Ta6MnFe17Ga8 [I4mm]
functional: r²SCAN
remark: the magnetic order is undecided
maximum local magnetic moment: 3.03 μ_B
μ_0M_s: 0.00 T
magnitude of the spin polarization at the Fermi level: 3 %
energy of the lowest non-ferromagnetic order relative to the ferromagnetic state: -111 meV per magnetic atom

Er<sub>2</sub>Mo<sub>2</sub>O<sub>7</sub> [#88]
functional: r²SCAN+U
remark: 4f moments left out
maximum local magnetic moment: 1.14 μ_B
μ_0M_s: 0.35 T
energy of the lowest non-ferromagnetic order relative to the ferromagnetic state: 6 meV per magnetic atom